Calculated properties

bare NiSi(010), in the setting Pnma, whose b is the shortest axis, surface Ni atom (bonded to 4 Si, and to C of the adsorbate; 0.3 Å above the adsorbate-free surface's top heavy atom; one of 2 alike) beside intact adsorbed dicobalt hexacarbonyl tert-butylacetylene, coverage 0.44 per nm²
functional: PBEsol ΔSCF on r2SCAN+rVV10 geometries
remark: its lab check passed, but had no case like this; the thin slab distorts; the surface is metastable, as it has a lower form; partly dissociated, with a bond stretched by over 18%; its calibration, in a metal, may not carry over; a bond of the surface opens
binding energy of the Ni 2p3/2 photoemission line (zero at the Fermi level, calibrated using one measured line): 853.22 eV